DFT results

CuGaGe (F-43m), (110) surface, 6.1 Å film by r2SCAN+SOC (remark: doubtful: it includes the strain energy of another functional's geometry) -> surface energy σ 0.91 J/m²
NiSbO2 (No. 20), (010) surface, 8.4 Å thick film by PBEsol -> surface energy σ 1.23 J/m²
Ta5Ru (No. 123), (110) surface, 11.3 Å thick film by BLYP (remark: doubtful: it includes the strain energy of another functional's geometry) -> surface energy σ 1.91 J/m²
Zr5Te4 (No. 87), (101) surface, 7.2 Å thick film by PBEsol -> surface energy σ 1.34 J/m²
PbSnO3 (No. 167), (11-20) surface, 11.6 Å thick film by r2SCAN+rVV10 -> surface energy σ 1.46 J/m²
ordered Cd0.2Zn0.8S0.4Te0.6 (No. 8), (010) surface, 8.3 Å thick film by r2SCAN -> surface energy σ 0.32 J/m²
Sr2Ag2Ge (No. 15), (010) surface, 11.9 Å thick film by rev-vdW-DF2 (remark: doubtful: it includes the strain energy of another functional's geometry) -> surface energy σ 0.83 J/m²
Ta2Nb5 (No. 139), (110) surface, 11.6 Å thick film by N12 (remark: doubtful: it includes the strain energy of another functional's geometry) -> surface energy σ 2.47 J/m²
Cd2Zn3S5 (C2), (100) surface, 13.2 Å film by PBEsol -> surface energy σ 0.89 J/m²
ThPo2Br2 (No. 12), (001) surface, 6.7 Å thick film by r2SCAN -> surface energy σ 0.04 J/m²
AgBi3O4Br2 (No. 38), (110) surface, 5.9 Å thick film by PBEsol -> surface energy σ 0.57 J/m²
ScPdGa (P-6m2), (11-20) surface, 10.9 Å film by HSEsol (remark: doubtful: it includes the strain energy of another functional's geometry) -> surface energy σ 1.78 J/m²
HfVO4 (No. 14), (001) surface, 14.6 Å thick film by vdW-DF (remark: doubtful: it includes the strain energy of another functional's geometry) -> surface energy σ 0.99 J/m²
WAlO4 (No. 65), (100) surface, 15.9 Å thick film by optB86b-vdW (remark: doubtful: it includes the strain energy of another functional's geometry) -> surface energy σ 2.62 J/m²
Ti3MoC4 (No. 12), (010) surface, 6.1 Å thick film by PET-OMat-S (machine-learned potential) -> surface energy σ 3.09 J/m²
RuRh3 (P63/mmc), (0001) surface, 6.5 Å film by GAM (remark: doubtful: it includes the strain energy of another functional's geometry) -> surface energy σ 2.13 J/m²